Calculated properties

YTi2Ir2, (100)-oriented film, about 8 Å thick (on the ordered crystal's own axes) | HSE06 hybrid DFT | density of states within about 0.2 eV of the Fermi energy: 0.842 states/eV per atom